Simulation summary

Q: What does r2SCAN meta-GGA give for dhcp Al [P63/mmc] (+0.75% biaxial strain in the (0001) plane) (remark: without LO-TO splitting)?
A: The highest Γ-point phonon frequency is 343 cm-1.

Task: estimate the DFT-LDA result for AlF6K2 [P-3m1] (at 20 GPa).
Answer: density of states within about 0.2 eV of the Fermi energy 1.163 states/eV per atom

Task: estimate the r2SCAN meta-GGA result for PbGeAs2 [I-42d] (at 2 GPa).
Answer: lattice parameter a 6.994 angstrom, lattice constant c 8.248 angstrom, D_calc 7.073 g/cm3, mean nearest-neighbor separation 2.556 angstrom, smallest first-neighbour distance of germanium 2.410 angstrom and maximum distance from Ge to its first-shell neighbors 2.410 angstrom

Q: What does HSE06+D3 give for C6F8O4 [P-1] (-1.5% uniaxial strain along [100])?
A: The theoretical E_gap is 4.39 eV.